According to DFT-r2SCAN, an In atom (neighbours O at 2.09, 2.17, 2.20, 2.23 and 2.56 Å; nearest metal Ga at 2.95 Å; 1.97 Å from the defect) at an O vacancy (charge +1; the missing O was bonded to 2 In and 1 Ga; nearest metals In at 2.0 Å, Ga at 2.0 Å, In at 2.7 Å, Ga at 2.9 Å and Zn at 3.3 Å) in a-InGaZnO4 at a low density of 5.53 g/cm³ (remark: a learned potential made the glass; this form is never the stable one in HSE06) has a net s spin on the atom (in its PAW sphere) of 0.049 electrons, a net p spin on the atom (in its PAW sphere) of 0.057 electrons and a net d spin on the atom (in its PAW sphere) of 0.014 electrons.